Calculated properties

formula; space group; system; method; remark; result
Nb4Se3S5; #8; -; r²SCAN+D3(BJ); -; "mass density 5.223 g/cm^3; average distance from each atom to its closest neighbor 2.502 Å; a 11.81 Å; b 6.824 Å; c 6.064 Å; lattice parameter β (conventional cell) 90.70 °"
In4AlSb5; I-4m2; +1.5% shear strain between [110] and [001]; DFT-r2SCAN; -; wavenumber of the lowest-lying optical phonon at the Brillouin zone centre (negative if imaginary) 36.62 cm⁻¹
Ti3InC; #65; on the lattice of Ti3InN; HSEsol+SOC; -; theoretical electronic band gap 0.00 eV
Sr2SI2; P-3m1; -; PET-OMAD-S+D3(BJ) (machine-learned potential); -; "G_Hill 12.96 GPa; Young's modulus (Voigt–Reuss–Hill average) 33.01 GPa; stiffness matrix element C11 46.45 GPa; stiffness matrix element C12 15.31 GPa; stiffness matrix element C13 14.61 GPa; stiffness matrix element C33 37.72 GPa"
VRh; #65; +1.5% biaxial strain in the (100) plane; SevenNet-0 (machine-learned potential); -; wavenumber of the lowest-lying optical phonon at the Brillouin zone centre (negative if imaginary) 76.77 cm⁻¹
AgBSe2; #12; -; HISS; -; theoretical electronic band gap 0.00 eV
AlInN2; #115; -; r²SCAN+D3(BJ); without LO-TO splitting; highest-frequency Γ mode without LO–TO splitting 655 cm⁻¹
VRuPtPd; #47; -; DFT-PBEsol; -; formation energy from the elements -0.27 eV atom⁻¹